First-principles data

Task: estimate the DFT-PBE result for rutile-type iridium dioxide.
Answer: c-axis resistivity–mean free path product 16.13 10⁻¹⁶ Ω m²

Q: What does DFT-PBEsol give for CNbV in P3m1, No. 156?
A: The c-axis resistivity–mean free path product is 18.17 10⁻¹⁶ Ω m².

Task: estimate the DFT-PBEsol result for ditantalum boride in I4/mcm, No. 140.
Answer: c-axis resistivity–mean free path product 7.308 10⁻¹⁶ Ω m²

Q: What does DFT-PBE give for Al3Pt2 in P-3m1, No. 164 (under an applied pressure of 4 GPa)?
A: The c-axis resistivity–mean free path product is 27.47 10⁻¹⁶ Ω m².

Task: estimate the DFT-PBE result for C2Hf2NTi in P3m1, No. 156.
Answer: c-axis resistivity–mean free path product 21.32 10⁻¹⁶ Ω m²

Q: What does r2SCAN+rVV10 give for Be in P63/mmc (at 8 GPa)?
A: The c-axis resistivity–mean free path product is 25.07 10⁻¹⁶ Ω m².

Q: What does DFT-PBEsol give for Ni in Fm-3m (spins alternating (001) planes)?
A: The c-axis resistivity–mean free path product is 2.905 10⁻¹⁶ Ω m² and the total energy minus that of the run with ferromagnetic starting moments is 56.63 meV per Ni atom.

Q: What does AM05 give for AgBi2 in R-3m, No. 166?
A: The c-axis resistivity–mean free path product is 12.17 10⁻¹⁶ Ω m².

Task: estimate the DFT-PBEsol result for CaNi2Ge2 in I4/mmm (on the lattice of CaNi2Si2).
Answer: c-axis resistivity–mean free path product 10.36 10⁻¹⁶ Ω m²

Q: What does rev-vdW-DF2 give for melonite (nickel ditelluride) (remark: doubtful)?
A: The c-axis resistivity–mean free path product is 12.47 10⁻¹⁶ Ω m².

Q: What does DFT-PBE give for C3HfZr2 in I4/mmm, No. 139 (with the lattice vectors of HfTa2C3)?
A: The c-axis resistivity–mean free path product is 31.29 10⁻¹⁶ Ω m².

Q: What does DFT-PBEsol give for LaFe2P2 in I4/mmm?
A: The c-axis resistivity–mean free path product is 7.843 10⁻¹⁶ Ω m².

Task: estimate the DFT-PBEsol result for AlNiCu in P3m1.
Answer: c-axis resistivity–mean free path product 8.103 10⁻¹⁶ Ω m²

Q: What does PBE+D3(BJ) give for HfTe2 in P-3m1?
A: The c-axis resistivity–mean free path product is 77.35 10⁻¹⁶ Ω m².

Task: estimate the DFT-PBEsol result for CaPd2Ge2 in I4/mmm (on the lattice of CaNi2Ge2).
Answer: c-axis resistivity–mean free path product 10.96 10⁻¹⁶ Ω m²

Q: What does DFT-PBEsol give for Pd2Si2Y in I4/mmm, No. 139?
A: The c-axis resistivity–mean free path product is 7.441 10⁻¹⁶ Ω m².